Computed values

- cubic AlSb (aluminum antimonide) [F-43m, cubic], primary knock-on aluminum atom, bonded to 4 Sb, 144-atom cell at 0 K, kicked along [0.27 -0.77 1], 48° from pointing at a bonded neighbour, on a line that passes 1.1 Å from the Al atom 4.2 Å ahead: r2SCAN molecular dynamics (remark: not checked against measurements; from the kinematics of one head-on collision with a free atom) minimum incident Xe ion energy to transfer the threshold displacement energy (any surviving defect) 16.8 eV, minimum incident electron energy to transfer the threshold displacement energy (any surviving defect) 106 keV
- InGaZnO4 (IGZO), primary knock-on oxygen atom, layered, Ga/Zn-ordered structure, axes b < a < c, bonded to 2 Ga and 2 Zn, 182-atom cell at 0 K, kicked about 3° off [010], 33° from pointing at a bonded neighbour, on a line that passes 0.2 Å from the O atom 3.3 Å ahead: r2SCAN molecular dynamics (remark: this method missed its lab check in oxides; may be off, as a trajectory didn't conserve energy well; may depend on the k-points and the cell's size; from the kinematics of one head-on collision with a free atom) minimum incident Xe ion energy to transfer the threshold displacement energy (any surviving defect) 42.3 eV, minimum incident electron energy to transfer the threshold displacement energy (any surviving defect) 108 keV
- cubic InP (indium phosphide) [F-43m, cubic], primary knock-on indium atom, bonded to 4 P, 144-atom cell at 0 K, kicked along [-1 -0.72 0.65], 11° from pointing at a bonded neighbour, on a line that passes 0.5 Å from the P atom 2.5 Å ahead: r2SCAN molecular dynamics (remark: not checked against measurements; from the kinematics of one head-on collision with a free atom) minimum incident Xe ion energy to transfer the threshold displacement energy (any surviving defect) 16.5 eV, minimum incident electron energy to transfer the threshold displacement energy (any surviving defect) 556 keV
- cubic GaSb (gallium antimonide) [F-43m, cubic], primary knock-on gallium atom, bonded to 4 Sb, 144-atom cell at 0 K, kicked along [-1 1 0.2], 43° from pointing at a bonded neighbour, on a line that passes 0.6 Å from the Ga atom 4.3 Å ahead: r2SCAN molecular dynamics (remark: not checked against measurements; from the kinematics of one head-on collision with a free atom) minimum incident Xe ion energy to transfer the threshold displacement energy (any surviving defect) 7.99 eV, minimum incident electron energy to transfer the threshold displacement energy (any surviving defect) 193 keV